First-principles data

[DFT-LDA] Sb₂SeTe₂, 2D slab, biaxial strain ε∥ = -1.5%: energy relative to the unstrained cell = 3.783 meV/atom, mean in-plane stress, positive in tension = -1.379 N/m
[GFN1-xTB (tight binding)] Ga₄Al₂P₅As (Pmm2, No. 25), ε = -1.5% along [010], all other strain components zero: energy relative to the unstrained cell = 1.950 meV/atom, uniaxial stress, positive in tension = -1.899 GPa